DFT results

When the aqueous reaction of [PH(O)2-F]⁻ with H3O⁺ that splits the P-F bond by acid hydrolysis (3 extra explicit H2O, [etchant] = 1 M, associative pathway) is calculated with r2SCAN-D4/SMD//B3LYP-D4 (remark: this method missed its lab check; probably too high, as the hydronium must stay beside the bond), the Gibbs energy of the reactant complex relative to the separated reactants (25 °C) is -3.8 kJ/mol, the Gibbs energy of the first transition state relative to the separated reactants (P-O forms and H transfer, 25 °C) is 79.3 kJ/mol, the Gibbs energy of the first intermediate relative to the separated reactants (adduct, 25 °C) is 81.0 kJ/mol, the Gibbs energy of the second intermediate relative to the separated reactants (adduct, 25 °C) is 51.3 kJ/mol, the Gibbs energy of the third transition state relative to the separated reactants (P-F breaks and 2 H transfers, 25 °C) is 64.3 kJ/mol and the Gibbs energy of the product complex relative to the separated reactants (25 °C) is -14.2 kJ/mol.
We ran ωB97M-V/C-PCM//B3LYP-D4 on the wet-etch step in which H3PO4 in water breaks the Ge-O bond of the GeO2 cluster model GeF3-OGe(OH)3 (3 extra explicit H2O, [etchant] = 1 M, associative pathway) (remark: this method missed its lab check) and found that its Gibbs energy of the reactant complex relative to the separated reactants (25 °C) is 15.5 kJ/mol, its Gibbs energy of the first intermediate relative to the separated reactants (adduct, 25 °C) is -27.4 kJ/mol, its Gibbs energy of the second transition state relative to the separated reactants (Ge-O forms, 25 °C) is -8.8 kJ/mol, its Gibbs energy of the second intermediate relative to the separated reactants (adduct, 25 °C) is -63.3 kJ/mol, its Gibbs energy of the third transition state relative to the separated reactants (2 H transfers, 25 °C) is -13.8 kJ/mol and its Gibbs energy of the third intermediate relative to the separated reactants (adduct, 25 °C) is -48.6 kJ/mol.
When Al-O cleavage by HCl(aq) in a model of Al silicate (cluster: [Al(OH)3-OSi(OH)3]⁻) (with 3 extra waters treated explicitly, 1 mol L⁻¹ preassembled etchant, metal first coordinates the incoming group) is calculated with PBE0-D3(BJ)/SMD//B3LYP-D4 (remark: this method missed its lab check; includes the metal's uptake of water; the metal may hold too few waters; forms with a further bridge, which can be much lower, were left out), the Gibbs energy of the reactant complex relative to the separated reactants (25 °C) is -38.7 kJ/mol, the Gibbs energy of the first transition state relative to the separated reactants (Al-Cl forms and H transfer, 25 °C) is 14.6 kJ/mol, the Gibbs energy of the intermediate relative to the separated reactants (with the bond whole and a new group other than water on the metal, 25 °C) is 4.3 kJ/mol, the Gibbs energy of the second transition state relative to the separated reactants (Al-O breaks, 25 °C) is 15.7 kJ/mol and the Gibbs energy of the product complex relative to the separated reactants (25 °C) is -5.0 kJ/mol.
We ran ωB97M-V/SMD//B3LYP-D4 on acid attack by aqueous H3O⁺ on the silicon nitride model cluster Si(NHSiH3)3-NH2 with hydrolysis of its Si–N bond (3 extra explicit H2O, [etchant] = 1 M, associative pathway) (remark: this method missed its lab check) and found that its Gibbs energy of the reactant complex relative to the separated reactants (25 °C) is -14.0 kJ/mol, its Gibbs energy of the first transition state relative to the separated reactants (Si-O forms, 25 °C) is 15.3 kJ/mol, its Gibbs energy of the intermediate relative to the separated reactants (adduct, 25 °C) is 1.5 kJ/mol, its Gibbs energy of the second transition state relative to the separated reactants (Si-N breaks and H transfer, 25 °C) is 16.7 kJ/mol and its Gibbs energy of the product complex relative to the separated reactants (25 °C) is -71.3 kJ/mol.
When the aqueous cleavage of the Al-N bond of [Al(OH)3-NH2]⁻ (a cluster model of AlN in an alkali) by water (3 further explicit waters, in pure water, hydrolysis) is calculated with r2SCAN-D4/SMD//B3LYP-D4 (remark: this method missed its lab check; includes the metal's uptake of water; the metal may hold too few waters), the Gibbs energy of the reactant complex relative to the separated reactants (25 °C) is -62.3 kJ/mol, the Gibbs energy of the transition state relative to the separated reactants (Al-N breaks, 25 °C) is -52.9 kJ/mol and the Gibbs energy of the product complex relative to the separated reactants (25 °C) is -75.4 kJ/mol.
When the rupture of the Si–H bond in Si(OH)3-H on reaction with F⁻ in aqueous medium (3 extra explicit H2O, [etchant] = 1 M, associative pathway) is calculated with LC-ωPBE-D3(BJ)/SMD//B3LYP-D4 (remark: this method missed its lab check), the Gibbs energy of the reactant complex relative to the separated reactants (25 °C) is 14.1 kJ/mol, the Gibbs energy of the first transition state relative to the separated reactants (Si-F forms, 25 °C) is 45.1 kJ/mol, the Gibbs energy of the first intermediate relative to the separated reactants (adduct, 25 °C) is 37.0 kJ/mol, the Gibbs energy of the second transition state relative to the separated reactants (Si-H breaks, 25 °C) is 83.2 kJ/mol, the Gibbs energy of the second intermediate relative to the separated reactants (with the bond broken and a new group on the center, 25 °C) is 59.2 kJ/mol and the Gibbs energy of the product complex relative to the separated reactants (25 °C) is -50.1 kJ/mol.
When aq. HO2⁻ oxidation of Si(SiH3)(OH)F-SiH3 (Si-Si bond, Si cluster model) (3 additional explicit water molecules, 1 M etchant, stepwise oxidation) is calculated with ωB97M-V/C-PCM//B3LYP-D4 (remark: this method missed its lab check), the Gibbs energy of the reactant complex relative to the separated reactants (25 °C) is -28.9 kJ/mol, the Gibbs energy of the first transition state relative to the separated reactants (Si-O forms and 2 H transfers, 25 °C) is 8.0 kJ/mol, the Gibbs energy of the intermediate relative to the separated reactants (adduct, 25 °C) is -44.3 kJ/mol, the Gibbs energy of the second transition state relative to the separated reactants (Si-O forms, Si-Si breaks and O-O breaks, 25 °C) is -14.0 kJ/mol and the Gibbs energy of the product complex relative to the separated reactants (25 °C) is -576.1 kJ/mol.
We ran ωB97M-V/C-PCM//B3LYP-D4 on the aqueous oxidation of the Ge-H bond of Ge(GeH3)(OH)2-H (a cluster model of germanium) by HO2⁻ (3 further explicit waters, etchant at 1 mol/L, multistep oxidation) (remark: this method missed its lab check) and found that its Gibbs energy of the reactant complex relative to the separated reactants (25 °C) is 6.6 kJ/mol, its Gibbs energy of the first transition state relative to the separated reactants (Ge-O forms and H transfer, 25 °C) is 15.6 kJ/mol, its Gibbs energy of the intermediate relative to the separated reactants (adduct, 25 °C) is 1.1 kJ/mol and its Gibbs energy of the product complex relative to the separated reactants (25 °C) is -372.4 kJ/mol.